DFT results

1. NiHfF6 (R-3, no. 148): r2SCAN+U linear pressure coefficient of Eg -19.1 meV/GPa, calculated volume deformation potential of the band gap aV 0.20 eV, calculated volume deformation potential of the minimum direct band gap 0.17 eV, d ln M/d ln V -0.01, bulk modulus under hydrostatic loading 10.4 GPa
2. BaZr(AsO4)2 (C2/m, no. 12): DFT (r2SCAN) linear pressure coefficient of Eg 14.6 meV/GPa, calculated volume deformation potential of the band gap aV -0.62 eV, calculated volume deformation potential of the minimum direct band gap -0.78 eV, bulk modulus under hydrostatic loading 42.2 GPa
3. (NH4)2VOF4 (Pna2_1, no. 33): r2SCAN+U+rVV10 linear pressure coefficient of Eg -19.9 meV/GPa, calculated volume deformation potential of the band gap aV 0.74 eV, calculated volume deformation potential of the minimum direct band gap 0.73 eV, d ln M/d ln V 0.08, bulk modulus under hydrostatic loading 37.3 GPa
4. CoGe(BO3)2 (R-3, no. 148): r2SCAN+U linear pressure coefficient of Eg -0.5 meV/GPa, calculated volume deformation potential of the band gap aV 0.09 eV, calculated volume deformation potential of the minimum direct band gap 0.09 eV, d ln M/d ln V -0.01, bulk modulus under hydrostatic loading 177 GPa
5. Ag2Si2O5 (Pbcn, no. 60): DFT (r2SCAN) linear pressure coefficient of Eg 18.5 meV/GPa, calculated volume deformation potential of the band gap aV -1.05 eV, bulk modulus under hydrostatic loading 56.8 GPa
6. CaVF5 (C2/c, no. 15): r2SCAN+U linear pressure coefficient of Eg -4.4 meV/GPa, calculated volume deformation potential of the band gap aV 0.35 eV, calculated volume deformation potential of the minimum direct band gap 0.35 eV, d ln M/d ln V 0.08, bulk modulus under hydrostatic loading 80.7 GPa
7. MgIn2SnAs4 (I-42m, no. 121): r2SCAN+rVV10 linear pressure coefficient of Eg 90.2 meV/GPa, calculated volume deformation potential of the band gap aV -5.20 eV, calculated volume deformation potential of the minimum direct band gap -5.20 eV, bulk modulus under hydrostatic loading 57.6 GPa
8. Cu3Mo2O9 (P-1, no. 2): DFT (r2SCAN) linear pressure coefficient of Eg -4.1 meV/GPa, calculated volume deformation potential of the band gap aV 0.15 eV, calculated volume deformation potential of the minimum direct band gap -0.14 eV, d ln M/d ln V 0.01, bulk modulus under hydrostatic loading 37.4 GPa